compound; symmetry; theory; volume [Å³/atom]
PbCdS₂; P6̄m2; rev-vdW-DF2; 31.5